Crystal	Symmetry	Case	Functional	Calculated band gap Eg [eV]
MgZn₃Se₃Te	P3m1	-	GGA-PBEsol	0.5
SrAg₄Sb₂	R3̄m	+3% strain applied along the [112̄0] axis	r²SCAN+SOC	0.0
Hf₂GaN	R3̄m	-	HISS	0.0
Be₄Zn₄S₅Se₃	P3m1	-	SCAN+rVV10	2.6